DFT results

formula & space group & case & functional & remark & result \\
\hline
rhombohedral aluminium carbide & - & vanadium at the Al position (4-fold site), 1/36 substitution & AM05 & - & net spin magnetic moment per cell 1.932 μ_B; highest spin magnetic moment among all atomic sites 1.306 μ_B \\
Ba2H3I & P-3m1 & neutral F interstitial, 24-atom cell & r²SCAN & - & net spin magnetic moment per cell 1 μ_B; highest spin magnetic moment among all atomic sites 0.320 μ_B \\
LuCu$_{2}$O$_{4}$ & I4$_{1}$/a, #88 & Cu$_{Lu}^{×}$ center, 28-site supercell & r²SCAN & - & net spin magnetic moment per cell 1.969 μ_B; highest spin magnetic moment among all atomic sites 0.599 μ_B \\
Cs$_{2}$TeI$_{4}$ & I4/mmm, #139 & Sb$_{Te}$ center, 1/4 substitution & r²SCAN & - & net spin magnetic moment per cell 1 μ_B; highest spin magnetic moment among all atomic sites 0.527 μ_B \\
BiNbO4 & C2/c & Mo substituting for Nb, 1 in 4 & PBEsol+SOC & - & net spin magnetic moment per cell 0.971 μ_B; highest spin magnetic moment among all atomic sites 0.680 μ_B; highest atom-resolved orbital moment m$_{L}$ in absolute value 0.045 μ_B \\
chalcopyrite silver aluminum disulfide & I$\bar{4}$2d, #122 & Re$_{Ag}$ center, 1/8 substitution & PBEsol+SOC & doubtful: the moment doesn't fit the electron count, so bands are partly filled on this k-mesh & net spin magnetic moment per cell 1.83 μ_B; highest spin magnetic moment among all atomic sites 1.076 μ_B; highest atom-resolved orbital moment m$_{L}$ in absolute value 0.022 μ_B \\
barium bismuthate (BaBiO$_{3}$) & R3, #146 & Ge$_{Bi}$ center (site 2 of 2), 1/8 substitution & LDA & - & net spin magnetic moment per cell 0.999 μ_B; highest spin magnetic moment among all atomic sites 0.156 μ_B \\
Bi$_{2}$InS$_{4}$Cl & C2/m, #12 & Si$_{Bi}$ center, 1/6 substitution & r²SCAN+rVV10 & - & net spin magnetic moment per cell 1 μ_B; highest spin magnetic moment among all atomic sites 0.294 μ_B \\